Simulation summary

[r²SCAN] ordered HgS0.25Te0.75 (P-43m, cubic), (001) biaxial strain, ε = -0.75%: volume per atom = 33.0 Å^3/atom
[PBEsol] GaZnF5 (Immm, orthorhombic), uniaxial [100] strain of +3%: volume per atom = 13.0 Å^3/atom